Computed values

Formula & Symmetry & Method & Result \\
\hline
KBiClF6 & Cm & DFT-r2SCAN & magnetic moment 0.00 μB per atom \\
VTaO$_4$ & I4$_1$md & r²SCAN+rVV10 & volume 11.0 Å³ per atom \\
TaFe$_2$LiO$_6$ & Fdd2 & r²SCAN+U & formation energy -2.26 eV per atom \\
Zr3OsC & P4/mmm & DFT-r2SCAN & density 9.24 g/cm³; cohesive energy 7.18 eV/atom; states at Fermi level 0.75 per eV per atom \\
Ni$_3$V$_2$Ta$_4$Si$_3$ & Amm2 & DFT-r2SCAN & energy above competing phases 85 meV/atom; states at Fermi level 0.73 per eV per atom \\
Na$_2$SiB$_3$ & R$\bar{3}$m & DFT-HSE06 & computed band gap 1.56 eV \\
PdCs$_2$I$_2$Cl$_4$ & I4/mmm & DD-r²SCANH with spin-orbit coupling & computed band gap 1.38 eV \\
Tl$_2$Cu$_3$O$_{10}$S$_2$ & P$\bar{1}$ & r²SCAN+rVV10 & formation energy -1.14 eV per atom \\